| compound | method | calculated Eg^dir [eV] | observed |
|---|---|---|---|
| β-copper(I) chloride | GFN1-xTB (tight binding) | 1.786 | CuCl (γ, F-43m): band gap = 3.39 eV |